Computed values

compound	space group	functional	result
orthorhombic Pd6In5Ga	Cmmm	r²SCAN	hyperbolic spectral bandwidth Δ(ħω) 0.00 eV; absorptive part ε2 of the interband dielectric function averaged from 800 to 2500 nm 22
monoclinic Y8Cu3Si3S21	P21	r²SCAN	volume 20.9 Å³/atom
tetragonal Sr2Rh4IrSn3	P-4m2	r²SCAN	absorptive part of the interband relative permittivity at 3 eV 11; absorptive part of the interband relative permittivity at 5 eV 5.1
hexagonal Y3NiIn3Ga2	P-62m	r²SCAN	K0 83 GPa
rhombohedral Ba2Mg2Al15	R-3m	r²SCAN	mean Bader basin volume V_Bader of Ba 25.8 Å3; mean Bader basin volume V_Bader of Mg 6.5 Å3; mean Bader basin volume V_Bader of Al 21.1 Å3
monoclinic La2Ni2Ga3	C2/m	r²SCAN	mean Bader basin volume V_Bader of La 23.2 Å3; mean Bader basin volume V_Bader of Ni 16.4 Å3; mean Bader basin volume V_Bader of Ga 18.6 Å3
rhombohedral Mg3Pd4	R-3	r²SCAN	ρλ along the worst axis 17.1 ×10⁻¹⁶ Ω m²
orthorhombic Y4GeTe3	Cmmm	r2SCAN+rVV10	bare Drude plasma energy 3.52 eV; lowest principal unscreened plasma frequency 3.45 eV; lowest plasmon energy 16.04 eV; total solar absorptance of an opaque surface 61 %; visible transmittance T_vis at a film thickness of 10 nm 49 %; hyperbolic spectral bandwidth Δ(ħω) 0.00 eV